In$_{2}$Pd$_{3}$Se$_{2}$ [R-3m, rhombohedral]; r2SCAN (remark: metallic, and in good metals electrons carry most of the heat); K/G 3.31; speed of longitudinal sound waves 3.52 km s⁻¹; transverse sound velocity 1.64 km s⁻¹; v$_{m}$ 1.84 km s⁻¹; T$_{Debye}$ 203 K; minimum phonon thermal conductivity 0.52 W/(m·K)
Al$_{2}$PdRu [Fm-3m, cubic]; r2SCAN; reflectance at 450 nm 43 %; reflectance at 550 nm 43 %; reflectance at 633 nm 52 %; reflectance at 650 nm 52 %
CdSrCl$_{4}$ [I4$_{1}$/a, tetragonal]; HSE06; computed band gap 5.43 eV
ZnO$_{2}$F$_{2}$ [P2/c, monoclinic]; HSE06; max. abs. magnetic moment per O atom (within atomic spheres) 0.56 μB
InCu$_{6}$Ge [Pmm2, orthorhombic]; r2SCAN; occupation n_3d per Cu atom 9.8; occupied Cu 3d band center relative to the Fermi level -3.29 eV; occupation n_5s per In atom 1.3; occupied In 5s band center relative to the Fermi level -6.64 eV; occupation n_5p per In atom 2.9; occupied In 5p band center relative to the Fermi level -3.75 eV
FrBrCl [I4/mmm, tetragonal]; r²SCAN+rVV10; average Bader charge of Fr 0.87 e; average Bader charge of Br -0.16 e; average Bader charge of Cl -0.71 e
Ir$_{2}$NbTaSr [I-4m2, tetragonal]; r2SCAN; imaginary part of the interband dielectric function at 3 eV 12; imaginary part of the interband dielectric function at 5 eV 14
Rh$_{4}$Ni$_{5}$Fe$_{2}$ [C2/m, monoclinic]; r2SCAN; occupation n_3d per Fe atom 6.5; occupied Fe 3d band center relative to the Fermi level -3.47 eV; occupation n_3d per Ni atom 8.8; occupied Ni 3d band center relative to the Fermi level -2.25 eV; occupation n_4d per Rh atom 8.3; occupied Rh 4d band center relative to the Fermi level -2.99 eV
AlGaBa [P4/nmm, tetragonal]; r2SCAN; wavelength of the dip in R(λ) 480 nm; reflectance at the dip 52 %
PdNiSe$_{3}$ [P2$_{1}$/m, monoclinic]; r2SCAN; principal EFG component V$_{zz}$ at the Ni site 4.91 ×10²¹ V/m²; quadrupole asymmetry parameter for nickel 0.28; magnitude of C$_{Q}$(Ni) 19.2 MHz; max. NQR freq. (Ni) 9.74 MHz
Sr6RhGa2 [P-62m]; r2SCAN; DOS at the Fermi level 0.44 per eV per atom
UCl3F [No. 12]; r²SCAN+rVV10; formation enthalpy -2.64 eV/atom